DFT results

## IrO3 (R-3c), neutral Ir vacancy, 32-atom cell, O-rich
SevenNet-0 (machine-learned potential) results
ΔE_f: 5.4 eV

## V6FeIr (Pm-3, #200), neutral N interstitial, 32-atom cell, from the pure elements
r²SCAN results
ΔE_f: -0.1 eV

## ZrSnPt3Se10 (P3m1, #156), neutral Se vacancy (site 5 of 10), 45-atom cell, from the pure elements
r²SCAN+D3(BJ)-ATM results
ΔE_f: 1.5 eV

## NbPd6Cu (P4/mmm, #123), neutral Cu on the Pd site (next to 4 Cu and 8 Pd), 32-atom cell, from the pure elements
r²SCAN+rVV10 results
ΔE_f: 0.1 eV

## Sc2HfTaC4 (P2/m), neutral Sc vacancy (site 1 of 2), 32-atom cell, from the pure elements
OFR2 results
remark: doubtful: it includes the strain energy of another functional's geometry
ΔE_f: 8.0 eV

## Au4Ag3Al (P4/mmm, #123), neutral Al vacancy, 32-atom cell, from the pure elements
r²SCAN results
ΔE_f: 0.4 eV

## Bi3SbS3Te3 (Cm), neutral Te-on-S antisite (next to 3 Bi and 3 Sb), 30-atom cell, from the pure elements
r²SCAN+D3(BJ)-ATM results
ΔE_f: 0.6 eV

## Pb8S5SeTe2 (P2/m, #10), neutral Pb vacancy (next to 3 S, 2 Se and 1 Te), 32-atom cell, from the pure elements
GGA-PBEsol results
ΔE_f: 2.2 eV

## InGa2As3 (P-4m2), neutral In-on-Ga antisite (site 2 of 3), 24-atom cell, from the pure elements
PBEsol+D3 results
remark: doubtful: it includes the strain energy of another functional's geometry
ΔE_f: 0.3 eV

## LaScCu4 (P6/mmm, #191), neutral H interstitial, 24-atom cell, from the pure elements
BEEF-vdW results
remark: doubtful: it includes the strain energy of another functional's geometry
ΔE_f: -0.1 eV

## Mg5Y6Bi (Immm), neutral Y vacancy (next to 2 Bi, 6 Mg and 6 Y), 24-atom cell, from the pure elements
HSE06 results
remark: doubtful: it includes the strain energy of another functional's geometry
ΔE_f: 1.5 eV

## FrRbSb3 (Fmmm, #69), neutral Rb on the Fr site, 30-atom cell, from the pure elements
r²SCAN results
ΔE_f: 0.0 eV

## strontium aluminum niobate (I4/m, #87), neutral O vacancy (site 2 of 2), 40-atom cell, from the pure elements
HSE06 results
remark: doubtful: it includes the strain energy of another functional's geometry
ΔE_f: 6.6 eV

## Ba4PtPdBr2 (P2/m, #10), neutral Pd vacancy, 32-atom cell, from the pure elements
PET-MAD-S 1.6 (machine-learned potential) results
ΔE_f: 1.1 eV

## MgCdZnO3 (P63mc), neutral Zn-on-Mg antisite, 48-atom cell, from the pure elements
MACE-MPA-0 (machine-learned potential) results
ΔE_f: 2.3 eV

## Ge5Si5C2 (P1), neutral Ge vacancy (site 4 of 5), 24-atom cell, from the pure elements
r²SCAN+SOC results
remark: doubtful: it includes the strain energy of another functional's geometry
ΔE_f: 1.4 eV

## europium(II) iodide (Pbca, #61), neutral Eu vacancy, 24-atom cell, I-rich
PET-OMat-S+D3(BJ) (machine-learned potential) results
ΔE_f: -2.1 eV

## Hf2TaNb3C6 (P-3m1, #164), neutral Nb vacancy (site 2 of 2), 48-atom cell, from the pure elements
GGA-PBEsol results
remark: doubtful
ΔE_f: 5.4 eV

## Rb2KRhCl6 (P-3m1, #164), neutral H interstitial, 30-atom cell, from the pure elements
GGA-PBEsol results
ΔE_f: 1.2 eV

## Ga7As4Sb3 (Cm), neutral Sb vacancy (site 3 of 3), 28-atom cell, from the pure elements
SCAN results
remark: doubtful: it includes the strain energy of another functional's geometry
ΔE_f: 2.9 eV

## AgCuZn2 (I-4m2, #119), neutral Cu on the Zn site (site 1 of 2), 36-atom cell, from the pure elements
GGA-PBEsol results
ΔE_f: 0.2 eV

## GeSiC (P1, #1), neutral Si on the Ge site (site 4 of 4), 48-atom cell, from the pure elements
LDA results
remark: doubtful: it includes the strain energy of another functional's geometry
ΔE_f: -0.5 eV

## MnFeSi (P3m1, #156), neutral Si on the Mn site (14-fold site), 36-atom cell, from the pure elements
GGA-PBEsol results
remark: not the ground state
ΔE_f: -0.7 eV

## ordered In0.5Ga0.5S (P6_3mc, #186), neutral Ga vacancy, 32-atom cell, from the pure elements
MACE-MPA-0+D3(BJ) (machine-learned potential) results
ΔE_f: 2.6 eV

## Nb2MoReSe8 (Pmm2, #25), neutral Re on the Nb site (site 2 of 2), 24-atom cell, from the pure elements
rVV10 results
ΔE_f: 1.2 eV

## CdZn4SeTe4 (Cm, #8), neutral Te vacancy (site 2 of 4), 30-atom cell, from the pure elements
GGA-PBEsol results
ΔE_f: 1.7 eV

## LaScGa2 (Fm-3m, #225), neutral Ga vacancy, 32-atom cell, from the pure elements
rev-vdW-DF2 results
remark: doubtful: it includes the strain energy of another functional's geometry
ΔE_f: 1.5 eV

## ZrTi2Sn2S10 (P3m1, #156), neutral Li interstitial, 45-atom cell, from the pure elements
r²SCAN+rVV10 results
ΔE_f: -1.9 eV

## ordered Sc3.5Ga1.5N (Cmmm, #65), neutral N vacancy, 24-atom cell, from the pure elements
SevenNet-0 (machine-learned potential) results
remark: doubtful: it relaxed to a cell whose proportions differ from the given one's by over 8%
ΔE_f: 4.9 eV

## Mo6PtGa (Pm-3, #200), neutral Mo vacancy, 32-atom cell, from the pure elements
GGA-PBEsol results
ΔE_f: 3.0 eV

## AgNi5Se8 (I-4m2, #119), neutral Ag on the Ni site (6-fold site), 28-atom cell, from the pure elements
GGA-PBEsol results
ΔE_f: 1.5 eV

## NbRu2Cu (P4/mmm), neutral Ru vacancy, 32-atom cell, from the pure elements
HSE06 results
remark: doubtful: it includes the strain energy of another functional's geometry
ΔE_f: 1.7 eV